Simulation summary

Calculations on C₂₁H₁₅NS (P-1, no. 2) with r²SCAN+rVV10 yield an energy offset between the first and second valence bands of 0.00 eV.
With r2SCAN, we obtain for Nd2WO6 (P212121) an energy offset between the first and second valence bands of 0.00 eV.
With r²SCAN+rVV10, we obtain for Tl₂ZnSnTe₄ (I-42m, no. 121) an energy offset between the first and second valence bands of 0.53 eV.
With r²SCAN+rVV10, we obtain for CsLaSnBr₆ (P312, no. 149) an energy offset between the first and second valence bands of 1.19 eV.
With r2SCAN, we obtain for Ag₂Zn₃F₈ (C2/m, no. 12) an energy offset between the first and second valence bands of 0.04 eV.
Calculations on Ca₃B₂N₄ (Pnnm, no. 58) with r2SCAN yield an energy offset between the first and second valence bands of 0.03 eV.
Calculations on CaAsSe₃ (P1, no. 1) with r²SCAN+rVV10 yield an energy offset between the first and second valence bands of 0.25 eV.
Calculations on Cd₃AsI₂Br (Pm, no. 6) with r²SCAN+rVV10 yield an energy offset between the first and second valence bands of 0.16 eV.
Calculations on RaSr₂O₃ (P-3m1, no. 164) with r2SCAN yield an energy offset between the first and second valence bands of 0.01 eV.
With r2SCAN, we obtain for KLiBeCl₄ (P2₁/m, no. 11) an energy offset between the first and second valence bands of 0.44 eV.
With r2SCAN, we obtain for SbOF₃ (P2₁2₁2₁, no. 19) an energy offset between the first and second valence bands of 0.00 eV.
With r2SCAN, we obtain for Ba₄Bi₂O₉ (P-1, no. 2) an energy offset between the first and second valence bands of 0.05 eV.
With r²SCAN+rVV10, we obtain for Sr2PrPaBi4 (P2/m) an energy offset between the first and second valence bands of 0.04 eV.
With r2SCAN, we obtain for NaLaRhH₅ (P4/nmm, no. 129) an energy offset between the first and second valence bands of 0.00 eV.
With r²SCAN+rVV10, we obtain for Rb₂NaLaBr₆ (P2₁/c, no. 14) an energy offset between the first and second valence bands of 0.00 eV.
With r2SCAN, we obtain for CsTe₂O₆ (R-3m, no. 166) an energy offset between the first and second valence bands of 1.72 eV.